PBEsol on rescaled r2SCAN geometries gives cleavage through a sheet of Bi on Cu sites in the (111) plane of Cu [Fm-3m] (18.09 Bi per nm² or 1 per primitive cell of the plane, neutral cell, cut between atomic planes 2.06 Å apart) (remark: not checked against measurements; the guests by themselves already part the crystal) a change in rigid work of separation per Bi atom relative to the pure crystal of -0.72 eV, a σ_max of the rigid traction–separation curve (estimated at the r²SCAN peak position) of 7.97 GPa and a relative change in cohesive strength vs. the pure crystal (estimated at the r2SCAN peak-stress separation) of -66.3 %.